We ran EAM (force field) on L12 titanium trialuminide (-3% uniaxial strain along [110], other dimensions held) and found that its lowest optical phonon at the zone centre (negative if imaginary) is 238.1 cm⁻¹.
We ran DFT (PBEsol) on MgAgZn2Te4 in Ama2 and found that its lowest optical phonon at the zone centre (negative if imaginary) is 31.57 cm⁻¹.
We ran DFT (PBEsol) on Li$_2$Ba$_2$PBi in P-6m2 and found that its lowest optical phonon at the zone centre (negative if imaginary) is 61.55 cm⁻¹.
When Sc5Bi in Cmmm is calculated with DFT (PBEsol), the lowest optical phonon at the zone centre (negative if imaginary) is 89.28 cm⁻¹.
When Hg$_2$MgTe$_3$ in Imm2 is calculated with PET-MAD-S 1.6 (machine-learned potential), the lowest optical phonon at the zone centre (negative if imaginary) is 18.91 cm⁻¹.
When AgGdGe in P6$_3$/mmc is calculated with PET-OMat-S (machine-learned potential), the lowest optical phonon at the zone centre (negative if imaginary) is -81.51 cm⁻¹.
We ran DFT (PBEsol) on CaZrWO6 in P312 (remark: doubtful: two programs disagree under PBEsol) and found that its lowest optical phonon at the zone centre (negative if imaginary) is 29.39 cm⁻¹.
When V$_7$Ta in I4/mmm is calculated with hybrid DFT (HSE06), the lowest optical phonon at the zone centre (negative if imaginary) is 88.57 cm⁻¹.
We ran DFT (r2SCAN) on Ga$_2$PAs in Cm (+3% biaxial strain in the (010) plane, other dimensions held) and found that its lowest optical phonon at the zone centre (negative if imaginary) is 73.18 cm⁻¹.
When MnCrAs$_2$ in Pmn2$_1$ is calculated with MACE-MPA-0 (machine-learned potential), the lowest optical phonon at the zone centre (negative if imaginary) is 110.5 cm⁻¹.
We ran DFT (PBEsol) on Ga$_2$CuSbS$_2$ in I-4m2 and found that its lowest optical phonon at the zone centre (negative if imaginary) is 49.22 cm⁻¹.
When Ca2SnN2 in C2/m is calculated with PET-OMat-S (machine-learned potential), the lowest optical phonon at the zone centre (negative if imaginary) is -48.59 cm⁻¹.